Calculated properties

- Mg4Cd2TeSe5 (space group P1): revTPSS (remark: doubtful: it includes the strain energy of another functional's geometry) mixing energy relative to Mg₂CdTe₃ and Mg₂CdSe₃ in the Cc structure 9.612 meV atom⁻¹